Calculated properties

[TASK] O vacancy with 2 added F atoms near the monoclinic HfO2(001)/amorphous SiO2 interface, 0.6 Å from interface 1 on the amorphous SiO2 side (remark: one site in one model; the same calculation in HSE06 missed its lab check): ε(0/-2) − E_VBM (monoclinic HfO2) = 4.91 eV